First-principles data

When TiRh4Zn2Ge (P4/mmm) is calculated with GGA-PBEsol, the cell volume per atom is 13.4 Å³/atom.
We ran GGA-PBEsol on BaSrCa4P4 (C2/m) and found that its average electronic part of the relative permittivity is 6.988 and its n_avg (long-wavelength limit, mean over directions) is 2.644.
We ran HSE on cubic Laves phase ZrCo2 (under uniaxial strain of +1.6% in the [001] direction) and found that its average DOS within approximately ±0.2 eV of the Fermi level is 0.865 states/eV per atom.
When MgCdZnTe3 (Imm2) is calculated with GGA-PBEsol, the hole conductivity effective mass (directional harmonic mean) is 0.261 m_e, the arithmetic mean of the Voigt and Reuss shear moduli is 15.27 GPa, the polycrystalline Young's modulus (Hill) is 40.85 GPa, the Poisson's ratio (Voigt–Reuss–Hill average) is 0.338 and the polycrystalline longitudinal elastic wave velocity vl is 3.495 km s⁻¹.
We ran r²SCAN on FrKF2 (R-3m) (-1.2% (0001) biaxial strain) and found that its εs is 7.7.
When LaAlCO (R-3m) is calculated with RS-DDH, the calculated minimum direct energy gap is 0.898 eV.
When Zr2AlSi2 (C2/c) is calculated with revTPSS (remark: doubtful: it includes the strain energy of another functional's geometry), the formation energy per atom is -0.85 eV/atom.
We ran MS0 on Gd2CN2O2 (P-3m1) and found that its total magnetic moment per atom is 2.00 Bohr magnetons per atom.